DFT results

Formula & Space group & System & Functional & Isotropic ¹⁷O hyperfine coupling a [MHz] & Axial ¹⁷O hyperfine coupling b (A∥ = a + 2b) [MHz] & Quadrupole coupling eQVzz/h of ¹⁷O [MHz] & Net spin on the atom (in its Voronoi cell) [electrons] \\
\hline
m-hafnium oxide & - & complex formed by a substitutional Ti impurity at the Hf site and a substitutional S impurity at the O site (Ti$_\text{Hf}$–S$_\text{O}$), charge -2, spin 1, on the O site with 3 Hf at a mean 2.08 Å, about C1 symmetry, nucleus: O with 2 Hf at 1.99 to 2.03 Å and 1 Ti at 2.19 Å, 2.19 Å from the atom with the most spin & PBEsol on HSE06 geometries & 2.07 & -0.56 & 1.02 & 0.034 \\
alpha-alumina & R$\bar{3}$c & complex formed by a substitutional Zr impurity at the Al site and a substitutional Cl impurity at the O site (Zr$_\text{Al}$–Cl$_\text{O}$), charge +1, spin 1/2, about C1 symmetry, nucleus: O with 3 Al at 1.83 to 1.95 Å and 1 Zr at 2.09 Å, 2.09 Å from the atom with the most spin & DD-PBE0 on HSE06 geometries & -5.16 & -5.61 & -2.59 & 0.059 \\